Task: estimate the r2SCAN result for V$_{3}$W$_{5}$Cu$_{2}$ (space group P4/mmm, no. 123).
Answer: ρ$_{calc}$ 13.91 g cm⁻³, energy above the convex hull of competing phases 235 meV/atom, atomisation energy per atom 6.00 eV atom⁻¹ and total DOS at the Fermi energy 0.54 per eV per atom

Task: estimate the PBEsol result for V$_{4}$PtGa$_{3}$ (space group P$\bar{4}$m2, no. 115).
Answer: net magnetic moment μ 0.00 μ_B/atom

Q: What does r2SCAN+rVV10 give for the (10-1) surface of Na4MgWO6 (space group C2)?
A: The γ$_{surf}$ is 0.97 J/m².

Q: What does r2SCAN give for the (001) surface of NaNi4O8 (space group C2/m)?
A: The γ$_{surf}$ is 0.32 J/m².